DFT results

* valentinite (antimony trioxide), (001) face, 5.4 Å film: HSE06@PBE conduction band minimum below the vacuum level 5.10 eV
* trigonal MgInVCl6 (space group P312), (11-20) face, 6.3 Å film: optB88-vdW conduction band minimum below the vacuum level 5.26 eV
* hexagonal cesium auride oxide (space group P63/mmc), (10-10) face, 20.1 Å film: r²SCAN conduction band minimum below the vacuum level 1.24 eV
* KMnF3 (space group P21/m), (001) surface, 8.8 Å film: LDA+U (remark: not the ground state) conduction band minimum below the vacuum level 2.42 eV
* orthorhombic K2PdS2 (space group Pbam), (100) face, 13.6 Å film: GGA-PBEsol conduction band minimum below the vacuum level 3.17 eV
* orthorhombic germanium telluride (space group P212121), two-dimensional crystal, 2 layers: HSE03 conduction band minimum below the vacuum level 3.92 eV; vs experimental value: GeTe (R3m): electron affinity 4.2 eV (2e+20 carriers per cm³, from Al-Al2O3-GeTe junction, tunnelling)
* pyrite-type FeTe2 (space group Pa-3), (001) surface, 12.4 Å film: GGA-PBEsol conduction band minimum below the vacuum level 4.60 eV
* rhombohedral Ga2PAs (space group R-3m), (11-20) face, 9.8 Å film: r²SCAN conduction band minimum below the vacuum level 4.19 eV
* tetragonal Sr2OPo (space group P4/nmm), (100) face, 9.6 Å film: r2SCAN+D3(BJ) conduction band minimum below the vacuum level 2.02 eV
* cadmium chloride, two-dimensional crystal: WC conduction band minimum below the vacuum level 4.02 eV
* tetragonal LiSrBi (space group P4/nmm), (100) face, 4.8 Å film: PBEsol+D3(BJ) conduction band minimum below the vacuum level 2.54 eV
* rhombohedral Pb4CdSTe4 (space group R-3m), (11-20) face, 8.8 Å film: HSE06 conduction band minimum below the vacuum level 3.54 eV